DFT results

formula	system	theory	remark	result
low-cristobalite SiO2(101) (single-silanol coverage: 4.9 nm⁻²)	band of the O-H stretch of weakly hydrogen-bonded OH bonded to Si and Zn (one mode per cell) at the reacting site before the step Zn-O-H* + HfCl4 → Zn-O-HfCl3* + HCl (earlier: ZnMe2 binds at O-H and loses Me as CH4, then H2O replaces the grafted group's Me with OH, releasing CH4), cell covering 1.6 square nanometres	DFT-PBEsol	-	mean bond length ⟨r⟩ of the stretching bonds 0.985 Å
pristine Al(111)	band of the Ru-C stretch of CH2 bonded to C and Ru (mixed with the skeletal bend at C bonded to O and Ru; skeletal bend at Ru bonded to three Al and six C; the higher in wavenumber of 2 such; one mode per cell) at the reacting site after the step Ru(dmbd)(CO)3 → Ru(dmbd)(CO)2* + CO* (dmbd = 2,3-dimethylbutadiene), cell covering 1.1 square nanometres	r2SCAN+rVV10	the product may have lower forms	mean bond length ⟨r⟩ of the stretching bonds 2.203 Å; Cartesian interatomic force constant along the bond 4.1 eV/Å²; fraction of the band's vibrational character from the assigned motion 30 %
bare Si(100), with buckled dimers (p(2×2))	band of the Si-N stretch of N bonded to two C, Hf and Si (one mode per cell) at the reacting site after the step HfCp(NMe2)3 → Hf(C5H5)(NMe2)2* + NMe2*, 1.2 nm² cell	DFT-PBEsol	the product may have lower forms	mean bond length ⟨r⟩ of the stretching bonds 1.875 Å
pristine Mo(110)	band of the C-H stretch of CH3 bonded to C (one mode per cell) at the reacting site after the step Pt(MeCp)Me3 → Pt(MeCp)Me2* + Me*, cell covering 1.1 square nanometres	rev-vdW-DF2	other bonds also changed, which the equation doesn't show; the product may have lower forms	mean bond length ⟨r⟩ of the stretching bonds 1.105 Å
β-Si3N4(0001) with 6.0 NH2/nm² and 6.0 NH/nm²	band of the Si-C stretch of CH2 bonded to C and Si (2 modes per cell) at the reacting site after the step N-H* + Si(nPr)Cl3 → N-Si(nPr)Cl2* + HCl, cell covering 1.5 square nanometres	DFT-PBEsol	the product may have lower forms	mean bond length ⟨r⟩ of the stretching bonds 1.860 Å
a-InGaZnO4 surface at a coverage of 6.9 OH/nm²	band of the O-H stretch of hydrogen-bonded OH bonded to two Zn (the higher in wavenumber of 2 such; one mode per cell) at the reacting site after the step O-MoO2Cl* + H2O → O-MoO2(OH)* + HCl (earlier: MoO2Cl2 binds at O-H and loses Cl as HCl), cell covering 1.2 square nanometres	rev-vdW-DF2	one small patch, and a learned potential made the glass; the product may have lower forms	mean bond length ⟨r⟩ of the stretching bonds 0.976 Å
bare h-La2O3(0001)	band of the symmetric Mo-O stretch of O bonded to La and Mo (one mode per cell) at the reacting site after the step MoO2Cl2 → MoO2Cl* + Cl*, cell covering 1.2 square nanometres	r2SCAN+rVV10	the product may have lower forms	mean bond length ⟨r⟩ of the stretching bonds 1.762 Å; Cartesian interatomic force constant along the bond 33.8 eV/Å²
bare Cu(100)	band of the symmetric Si-C stretch of CH3 bonded to Si (one mode per cell) at the reacting site after the step SiMe3(NMe2) → SiMe3* + NMe2*, 1.0 nm² cell	rev-vdW-DF2	the product may have lower forms	mean bond length ⟨r⟩ of the stretching bonds 1.907 Å